Simulation summary

GaAl4P2As3 (R3m), neutral As-on-Ga antisite, 70-atom cell, from the pure elements | HSE06 hybrid DFT (remark: doubtful: it includes the strain energy of another functional's geometry) | energy of formation: 2.63 eV
N$_2$PtY$_2$ (#139), neutral platinum on the yttrium site (PtY), 25-atom simulation cell, with respect to the elemental phases | DFT (PBEsol) | energy of formation: 6.39 eV